Calculations on Co2Sr2O5 (Pmc21, orthorhombic) with r2SCAN+U+rVV10 yield an energy of formation of -2.10 eV per atom.
Calculations on K2NiF4-type FeSr2O4 with r2SCAN yield an energy of formation of -2.53 eV per atom.
Calculations on LiMn6Ga4Sn2 (Amm2) with r2SCAN yield an energy of formation of -0.16 eV per atom.
With PBE, we obtain for BeB2O4 (I-4) an energy of formation of -2.43 eV per atom.
With PBE, we obtain for Al2ZnMgGd6 (Cmm2, orthorhombic) an energy of formation of -0.23 eV per atom.
With PBEsol, we obtain for RaAg2GeS4 (I222, orthorhombic) an energy of formation of -0.77 eV per atom.
With r2SCAN, we obtain for VCuS2 (P63mc, hexagonal) (spin-paired calculation) an energy of formation of -0.81 eV per atom.
With r2SCAN, we obtain for Pb2HgPdBa (P4/nmm, tetragonal) an energy of formation of -0.53 eV per atom.
With r2SCAN, we obtain for CaNb2O4 (Pmc21) an energy of formation of -2.90 eV per atom.
With r2SCAN, we obtain for ScTiGa2 (Fm-3m) an energy of formation of -0.48 eV per atom.
Calculations on Cu2B2S3 (C2/m, monoclinic) (spin-paired calculation) with PBE yield an energy of formation of -0.27 eV per atom.
Calculations on FeZnY2O6 (P21/c, monoclinic) with r2SCAN+U yield an energy of formation of -2.75 eV per atom.
With r2SCAN, we obtain for BaGe2S5 (Cm, monoclinic) an energy of formation of -0.96 eV per atom.
With r2SCAN+U, we obtain for SrMn4O5 (C2/c) an energy of formation of -2.15 eV per atom.
Calculations on Mn3Li4Ge2P6 (C222, orthorhombic) with r2SCAN yield an energy of formation of -0.36 eV per atom.
With PBE, we obtain for KBiMn2O6 (Ima2) an energy of formation of -1.43 eV per atom.
With r2SCAN, we obtain for OsTi6As2 (P-62m, hexagonal) an energy of formation of -0.71 eV per atom.
With PBE, we obtain for WNbMnO6 (P42nm, tetragonal) an energy of formation of -2.13 eV per atom.
With r2SCAN, we obtain for Ca2Be3SiAs2 (P63/mmc) an energy of formation of -0.62 eV per atom.
Calculations on Ni7O8 (P4/mmm, tetragonal) with r2SCAN+U yield an energy of formation of -1.11 eV per atom.
Calculations on Cd3PCl3 (P-3m1, trigonal) with HSEsol yield an energy of formation of -0.85 eV per atom.
Calculations on CrB2O4 (P21/c, monoclinic) with r2SCAN+U yield an energy of formation of -2.38 eV per atom.
Calculations on CeRbCs2Cl6 (Fm-3m, cubic) with r2SCAN yield an energy of formation of -2.44 eV per atom.
Calculations on ZnCuMn (P-3m1, trigonal) with r2SCAN yield an energy of formation of -0.07 eV per atom.
Calculations on KAsSeS (P1, triclinic) with rev-vdW-DF2 yield an energy of formation of -0.67 eV per atom.
Calculations on Ba2AsCl (R-3m, rhombohedral) with r2SCAN yield an energy of formation of -2.01 eV per atom.
With r2SCAN+rVV10, we obtain for NbAlO4 (Pnnm, orthorhombic) an energy of formation of -3.09 eV per atom.
With r2SCAN+U, we obtain for SrMoF6 (Fm-3m) an energy of formation of -3.31 eV per atom.
With r2SCAN+rVV10, we obtain for TiAg2Br6 (R3, rhombohedral) an energy of formation of -0.90 eV per atom.
With r2SCAN, we obtain for Fe3Co6Ge3O16 (C2, monoclinic) an energy of formation of -1.50 eV per atom.
With r2SCAN+U, we obtain for Fe2NaF7 (C2/c, monoclinic) an energy of formation of -2.69 eV per atom.
With PBE, we obtain for Hf2CuNaSe5 (Cmcm, orthorhombic) an energy of formation of -1.16 eV per atom.